First-principles data

Q: What does r²SCAN+rVV10 shifted to the HSE06 gap give for the cesium cerium scandium sulfide Cs$_{3}$Ce$_{2}$ScS$_{6}$ [#12]?
A: The refractive index in the long-wavelength limit is 2.05, the ion-clamped dielectric constant is 4.21, the n at 589 nm is 2.11, the static electronic birefringence is 0.068, the birefringence at 589 nm is 0.083 and the direct absorption onset at α = 1 μm⁻¹ is 2.76 eV.

Task: estimate the r²SCAN result for Hf2PtAg3 [P4mm].
Answer: maximum ρλ over the transport axes 67.1 ×10⁻¹⁶ Ω m²